Simulation summary

Calculations on a (110) slab of tetragonal NiPtCo (I4mm, tetragonal) (film thickness 9.3 Å) with PBEsol yield a nearest-neighbor distance averaged over all atoms of 2.429 Å, an extent of the slab's atomic coordinates along the surface normal of 7.498 Å and a minimum distance between any two atoms of 2.340 Å. Calculations on the (010) surface of Ag2O3 (Fdd2) (6.4 Å film) with PBEsol yield a nearest-neighbor distance averaged over all atoms of 1.958 Å, an extent of the slab's atomic coordinates along the surface normal of 5.144 Å and a minimum distance between any two atoms of 1.944 Å. Calculations on a two-dimensional structure of monoclinic ordered W$_{0.5}$Mo$_{0.5}$Se$_{2}$ (Cc, monoclinic) (1 ML) with PBE+D3(BJ) yield a nearest-neighbor distance averaged over all atoms of 2.534 Å, a thickness excluding van der Waals radii of 3.364 Å, an a of 5.691 Å and a unit-cell parameter b of 6.572 Å. With PBEsol, we obtain for a (001) slab of monoclinic cobalt diantimonide (P2$_{1}$/c, monoclinic) (film thickness 8.6 Å) a nearest-neighbor distance averaged over all atoms of 2.449 Å, an extent of the slab's atomic coordinates along the surface normal of 6.694 Å and a minimum distance between any two atoms of 2.416 Å. With r²SCAN+D3(BJ), we obtain for a two-dimensional structure of trigonal BeCl$_{2}$ (beryllium chloride) (P$\bar{3}$m1, trigonal) (1 ML) a nearest-neighbor distance averaged over all atoms of 2.254 Å, a thickness excluding van der Waals radii of 2.510 Å and an a of 3.242 Å. Calculations on a (11$\bar{2}$0) slab of hexagonal IrRu (P$\bar{6}$m2, hexagonal) (film thickness 8.1 Å) with PBEsol yield a nearest-neighbor distance averaged over all atoms of 2.567 Å, an extent of the slab's atomic coordinates along the surface normal of 6.522 Å and a minimum distance between any two atoms of 2.567 Å. Calculations on a (10$\bar{1}$0) slab of trigonal Fe$_{2}$Si (diiron silicide) (P$\bar{3}$m1, trigonal) (film thickness 10.2 Å) with PBE yield a nearest-neighbor distance averaged over all atoms of 2.369 Å, an extent of the slab's atomic coordinates along the surface normal of 9.122 Å and a minimum distance between any two atoms of 2.346 Å. Calculations on the (11-20) surface of HfTaN2 (P-6m2) (9.1 Å film) with PBE yield a nearest-neighbor distance averaged over all atoms of 2.142 Å, an extent of the slab's atomic coordinates along the surface normal of 7.631 Å and a minimum distance between any two atoms of 2.019 Å. Calculations on a (11$\bar{2}$0) slab of delta-SnAu (P6$_{3}$/mmc, hexagonal) (film thickness 4.3 Å) with LDA yield a nearest-neighbor distance averaged over all atoms of 2.707 Å, an extent of the slab's atomic coordinates along the surface normal of 2.812 Å and a minimum distance between any two atoms of 2.707 Å. With PBEsol, we obtain for a (110) slab of tetragonal Au$_{4}$V (I4/m, tetragonal) (film thickness 13.6 Å) a nearest-neighbor distance averaged over all atoms of 2.763 Å, an extent of the slab's atomic coordinates along the surface normal of 12.45 Å and a minimum distance between any two atoms of 2.699 Å. Calculations on a (11$\bar{2}$0) slab of rhombohedral ordered Ga$_{0.5}$Al$_{0.5}$Sb (R3m, rhombohedral) (film thickness 11.0 Å) with PBE yield a nearest-neighbor distance averaged over all atoms of 2.677 Å, an extent of the slab's atomic coordinates along the surface normal of 9.329 Å and a minimum distance between any two atoms of 2.655 Å. Calculations on a two-dimensional structure of rhombohedral MoSnPtSe$_{6}$ (R3, rhombohedral) (2L) with rev-vdW-DF2 yield a nearest-neighbor distance averaged over all atoms of 2.530 Å and a thickness excluding van der Waals radii of 8.495 Å. Calculations on a (100) slab of tetragonal LaAgOS (lanthanum silver oxysulfide) (P4/nmm, tetragonal) (film thickness 8.1 Å) with PBEsol yield a nearest-neighbor distance averaged over all atoms of 2.379 Å, an extent of the slab's atomic coordinates along the surface normal of 6.061 Å and a minimum distance between any two atoms of 2.220 Å. Calculations on a (11$\bar{2}$0) slab of rhombohedral TaVC$_{2}$ (R$\bar{3}$m, rhombohedral) (film thickness 9.2 Å) with PBE yield a nearest-neighbor distance averaged over all atoms of 2.091 Å, an extent of the slab's atomic coordinates along the surface normal of 7.781 Å and a minimum distance between any two atoms of 1.964 Å. Calculations on a (001) slab of monoclinic AlGaInN$_{3}$ (P2$_{1}$, monoclinic) (film thickness 9.8 Å) with LDA yield a nearest-neighbor distance averaged over all atoms of 1.887 Å, an extent of the slab's atomic coordinates along the surface normal of 8.370 Å and a minimum distance between any two atoms of 1.777 Å. Calculations on the (11-20) surface of EuZn2PAs (P3m1) (8.2 Å film) with PBEsol yield a nearest-neighbor distance averaged over all atoms of 2.500 Å, an extent of the slab's atomic coordinates along the surface normal of 6.562 Å and a minimum distance between any two atoms of 2.349 Å. With PBE, we obtain for the (10-10) surface of NiAs-type NiBi (P63/mmc) (7.2 Å film) a nearest-neighbor distance averaged over all atoms of 2.607 Å, an extent of the slab's atomic coordinates along the surface normal of 5.902 Å and a minimum distance between any two atoms of 2.514 Å. With PBEsol, we obtain for a (010) slab of orthorhombic NbZrTa$_{2}$HfC$_{5}$ (Imm2, orthorhombic) (film thickness 9.0 Å) a nearest-neighbor distance averaged over all atoms of 2.171 Å, an extent of the slab's atomic coordinates along the surface normal of 6.887 Å and a minimum distance between any two atoms of 2.042 Å. Calculations on a two-dimensional structure of 1T-TiSSe (P3m1, trigonal) (1 ML) with rVV10 yield a nearest-neighbor distance averaged over all atoms of 2.485 Å, a thickness excluding van der Waals radii of 2.981 Å and an a of 3.503 Å. Calculations on a (101) slab of tetragonal Ni$_{2}$SrGe$_{2}$ (I4/mmm, tetragonal) (film thickness 3.8 Å) with PBEsol yield a nearest-neighbor distance averaged over all atoms of 2.387 Å, an extent of the slab's atomic coordinates along the surface normal of 3.131 Å and a minimum distance between any two atoms of 2.256 Å. With LDA, we obtain for the (110) surface of CuAsN2 (I-42d) (8.0 Å film) a nearest-neighbor distance averaged over all atoms of 1.824 Å, an extent of the slab's atomic coordinates along the surface normal of 6.861 Å and a minimum distance between any two atoms of 1.785 Å. Calculations on the (10-10) surface of Al6As5P (P31m) (12.1 Å film) with PBE yield a nearest-neighbor distance averaged over all atoms of 2.426 Å, an extent of the slab's atomic coordinates along the surface normal of 10.47 Å and a minimum distance between any two atoms of 2.374 Å. With PBE, we obtain for a (111) slab of cubic CuCo$_{3}$ (Pm$\bar{3}$m, cubic) (film thickness 4.1 Å) a nearest-neighbor distance averaged over all atoms of 2.400 Å, an extent of the slab's atomic coordinates along the surface normal of 2.305 Å and a minimum distance between any two atoms of 2.360 Å. With PBEsol, we obtain for a (010) slab of monoclinic NiPtGeSi (P2$_{1}$/m, monoclinic) (film thickness 5.3 Å) a nearest-neighbor distance averaged over all atoms of 2.305 Å, an extent of the slab's atomic coordinates along the surface normal of 3.676 Å and a minimum distance between any two atoms of 2.216 Å. Calculations on a (001) slab of α-PbO2-type stannic oxide (Pbcn, orthorhombic) (film thickness 10.5 Å) with PBEsol yield a nearest-neighbor distance averaged over all atoms of 2.019 Å, an extent of the slab's atomic coordinates along the surface normal of 9.738 Å and a minimum distance between any two atoms of 1.972 Å. With LDA, we obtain for a (10$\bar{1}$1) slab of trigonal tellurium (P3$_{2}$21, trigonal) (film thickness 11.6 Å) a nearest-neighbor distance averaged over all atoms of 2.870 Å, an extent of the slab's atomic coordinates along the surface normal of 10.03 Å and a minimum distance between any two atoms of 2.723 Å. Calculations on the (110) surface of rutile TiO2 (P42/mnm) (9.7 Å film) with PBEsol yield a nearest-neighbor distance averaged over all atoms of 1.881 Å, an extent of the slab's atomic coordinates along the surface normal of 8.914 Å and a minimum distance between any two atoms of 1.824 Å. With PBEsol, we obtain for a (110) slab of GaSb (gallium antimonide) (film thickness 8.6 Å) a nearest-neighbor distance averaged over all atoms of 2.639 Å, an extent of the slab's atomic coordinates along the surface normal of 7.082 Å and a minimum distance between any two atoms of 2.627 Å. Calculations on a (110) slab of monoclinic ordered TiSi$_{0.5}$Ge$_{0.5}$ (P2/m, monoclinic) (film thickness 6.8 Å) with PBE yield a nearest-neighbor distance averaged over all atoms of 2.590 Å, an extent of the slab's atomic coordinates along the surface normal of 5.122 Å and a minimum distance between any two atoms of 2.524 Å. Calculations on a (010) slab of wolframite indium tantalate (film thickness 5.8 Å) with PBEsol yield a nearest-neighbor distance averaged over all atoms of 1.939 Å, an extent of the slab's atomic coordinates along the surface normal of 4.467 Å and a minimum distance between any two atoms of 1.877 Å. Calculations on a slab model of the (110) surface of PtVSi (roughly 8 angstroms thick, using the ordered phase's crystallographic axes, outermost silicon atoms replaced by zirconium) with PBEsol yield a nearest-neighbor distance averaged over all atoms of 2.483 Å, a thickness excluding van der Waals radii of 7.063 Å and a minimum distance d$_{min}$ from a substitution site to any atom in the rest of the slab of 2.661 Å. With PBE+D3(BJ), we obtain for a two-dimensional structure of monoclinic InSb$_{3}$Te$_{6}$ (Cm, monoclinic) (1 ML) a nearest-neighbor distance averaged over all atoms of 2.979 Å, a thickness excluding van der Waals radii of 7.352 Å, an a of 4.238 Å and a unit-cell parameter b of 7.272 Å.